At the r2SCAN level, an O vacancy with added N near the interface of amorphous HfO2 on amorphous InGa3Zn2O8 (1.0 Å into the amorphous HfO2 from interface 1) (remark: one site in one model; the defect moves or rebonds away from this site; includes a wider rearrangement of the stack; the same calculation in HSE06 missed its lab check) shows a transition level above valence band of amorphous InGa3Zn2O8 (+5/+4) of 1.26 eV and a transition level above valence band of amorphous InGa3Zn2O8 (+4/-1) of 1.55 eV. At the HISS level, an O vacancy with added N near the interface of amorphous Al2O3 on amorphous InGa3Zn2O8 (5.2 Å into the amorphous Al2O3 from interface 1) (remark: one site in one model; the defect moves or rebonds away from this site; includes a wider rearrangement of the stack; the same calculation in HSE06 missed its lab check) shows a transition level above valence band of amorphous InGa3Zn2O8 (+5/+3) of 2.01 eV.